In2PbI3Cl3 (#1) by LDA (remark: doubtful: it includes the strain energy of another functional's geometry) -> mixing enthalpy with respect to R3 In2PbI6 and R3 In2PbCl6 22.26 meV per atom